Computed values

* N vacancy near the interface of a SiO2 layer on the polar faces of GaN, 0.7 Å into the GaN from interface 2, the N face, (000-1), of GaN against SiO2, total charge +2, reaction: H in the N vacancy → the vacancy + H on a nearby anion: HISS + transition-state theory with a kT/h prefactor (remark: one path at one site in one model; may include a change elsewhere in the stack; not checked against measurements) base-10 logarithm of the zero-point-corrected forward rate in s⁻¹ at 125 °C -6.8, base-10 logarithm of the zero-point-corrected forward rate in s⁻¹ at 400 °C 1.5, log10(k_rev/s⁻¹) with zero-point energy correction at 125 °C -11.8, log10(k_rev/s⁻¹) with zero-point energy correction at 400 °C -1.4
* the first transition state in the aqueous cleavage of the Si-O bond of Si(CH3)(OH)2-OSiH3 (a cluster model of a low-k organosilicate) by OH⁻, 4 further explicit waters, etchant at 1 mol/L, associative path; at this point: Si-O forms: ωB97M-V/SMD//B3LYP-D4 Wiberg index of the scissile Si–O bond to the leaving group 0.63, IAO atomic charge at the Si centre 1.78 e, IAO charge q(O) of the leaving atom -1.03 e, Wiberg bond index (WBI) for the incipient Si–O bond 0.22